compound	symmetry	theory	remark	result
Ge1 O5 Sb2	Cmc2$_{1}$	DFT (PBEsol)	-	hole conductivity effective mass (directional harmonic mean) 2.366 m_e
As2 B4 P1 Sb1	R3m	DFT (PBEsol)	-	hole conductivity effective mass (directional harmonic mean) 0.283 m_e; G$_{VRH}$ 118.5 GPa; Hill Young's modulus E$_{H}$ 274.9 GPa; C$_{11}$ 301.3 GPa; C$_{12}$ 55.07 GPa
ordered Al$_{0.25}$Ga$_{0.75}$SF	P3m1	rVV10	-	hole conductivity effective mass (directional harmonic mean) 1.813 m_e; G$_{VRH}$ 19.38 GPa; Hill Young's modulus E$_{H}$ 49.62 GPa; C$_{11}$ 95.65 GPa; C$_{12}$ 32.94 GPa; C$_{13}$ 18.78 GPa
SrSbO2Cl	Cmcm	DFT (PBEsol)	doubtful	hole conductivity effective mass (directional harmonic mean) 2.475 m_e
ScAuSnS4	Imma	HSE06 hybrid DFT	-	hole conductivity effective mass (directional harmonic mean) 0.427 m_e
Hf3Zr2Se10	C2/m	rVV10	-	hole conductivity effective mass (directional harmonic mean) 0.421 m_e; G$_{VRH}$ 23.02 GPa; Hill Young's modulus E$_{H}$ 56.88 GPa; Hill-averaged Poisson ratio 0.235
Br6 Ge1 Sb1 Tl1	P312	DFT (PBEsol)	-	hole conductivity effective mass (directional harmonic mean) 0.479 m_e; G$_{VRH}$ 5.00 GPa; Hill Young's modulus E$_{H}$ 13.55 GPa; C$_{11}$ 28.16 GPa; C$_{12}$ 17.74 GPa
Ag1 Ca1 La1 Te3	P2$_{1}$/m	r2SCAN meta-GGA	-	hole conductivity effective mass (directional harmonic mean) 0.449 m_e; G$_{VRH}$ 21.07 GPa; Hill Young's modulus E$_{H}$ 53.64 GPa; Hill-averaged Poisson ratio 0.273; aggregate compressional wave velocity V$_{P}$ 3.406 km/s; transverse acoustic velocity v$_{T}$ in polycrystalline form 1.904 km/s
Ga2Se3S2	Cm	r2SCAN meta-GGA	doubtful	hole conductivity effective mass (directional harmonic mean) 0.845 m_e
Au1 La1 S2	Pmma	r2SCAN meta-GGA	doubtful: the gap is so narrow that the bands may be inverted	hole conductivity effective mass (directional harmonic mean) 0.524 m_e
Be1 Cd4 S5	I$\bar{4}$	mTASK	-	hole conductivity effective mass (directional harmonic mean) 0.492 m_e
Br1 Li1 O2 Po1	P2$_{1}$/m	HSEsol	doubtful	hole conductivity effective mass (directional harmonic mean) 2.417 m_e